{"compound": "AuCu3-type YTl₃", "space_group": "No. 221", "method": "DFT (PBEsol)", "remark": "doubtful", "density of electronic states g(E) within roughly 0.2 eV on either side of the Fermi level [states/eV per atom]": 0.447}
{"compound": "HfMoCN", "space_group": "No. 156", "system": "biaxial ε∥ = -2.4%, (0001) plane", "method": "optB86b-vdW", "density of electronic states g(E) within roughly 0.2 eV on either side of the Fermi level [states/eV per atom]": 0.840, "mean carrier speed at the Fermi energy [10⁵ m/s]": 2.808}
{"compound": "Fe₂Ni", "space_group": "No. 227", "method": "DFT (PBE)", "density of electronic states g(E) within roughly 0.2 eV on either side of the Fermi level [states/eV per atom]": 0.832, "largest atomic spin magnetic moment [μ_B]": 2.127}
{"compound": "rock-salt indium(III) nitride", "space_group": "No. 225", "method": "DFT (PBE)", "remark": "doubtful", "density of electronic states g(E) within roughly 0.2 eV on either side of the Fermi level [states/eV per atom]": 0.025}
{"compound": "SnGe₂Si₅", "space_group": "No. 156", "system": "under 6 GPa pressure", "method": "DFT (PBEsol)", "density of electronic states g(E) within roughly 0.2 eV on either side of the Fermi level [states/eV per atom]": 0.131}
{"compound": "SnZnSe₂", "space_group": "No. 166", "method": "DFT (PBE)", "density of electronic states g(E) within roughly 0.2 eV on either side of the Fermi level [states/eV per atom]": 0.148}
{"compound": "Co₂NiSi₆", "space_group": "No. 164", "method": "r2SCAN meta-GGA", "density of electronic states g(E) within roughly 0.2 eV on either side of the Fermi level [states/eV per atom]": 0.212}
{"compound": "ThGa", "space_group": "Cmcm", "method": "r2SCAN meta-GGA", "density of electronic states g(E) within roughly 0.2 eV on either side of the Fermi level [states/eV per atom]": 0.838, "mean carrier speed at the Fermi energy [10⁵ m/s]": 3.947, "Voigt–Reuss–Hill shear modulus [GPa]": 47.12, "Hill-averaged Young's modulus [GPa]": 118.3, "polycrystalline Poisson's ratio ν (Hill average)": 0.255, "polycrystalline P-wave velocity [km/s]": 3.837}
{"compound": "PbSi₃C₂Ge₂", "space_group": "No. 35", "method": "r2SCAN meta-GGA", "density of electronic states g(E) within roughly 0.2 eV on either side of the Fermi level [states/eV per atom]": 0.256}
{"compound": "TaMoC2", "space_group": "P4/mmm", "system": "-2% uniaxial strain along [110]", "method": "r2SCAN+D3(BJ)", "density of electronic states g(E) within roughly 0.2 eV on either side of the Fermi level [states/eV per atom]": 0.446, "energy difference ΔE with respect to the unstrained lattice [meV/atom]": 9.710, "uniaxial tensile stress (negative in compression) [GPa]": -15.18}
{"compound": "HfZr₃N₄", "space_group": "No. 65", "system": "(010) in-plane biaxial strain of +1.6%, no out-of-plane cell relaxation", "method": "DFT (PBE)", "density of electronic states g(E) within roughly 0.2 eV on either side of the Fermi level [states/eV per atom]": 0.353, "energy difference ΔE with respect to the unstrained lattice [meV/atom]": 11.57, "average in-plane stress (σxx + σyy)/2 (tensile > 0) [GPa]": 9.392}
{"compound": "Ga₂PSb", "space_group": "No. 166", "system": "in the unit cell of In₂PSb", "method": "rev-vdW-DF2", "density of electronic states g(E) within roughly 0.2 eV on either side of the Fermi level [states/eV per atom]": 0.553, "mean carrier speed at the Fermi energy [10⁵ m/s]": 7.645}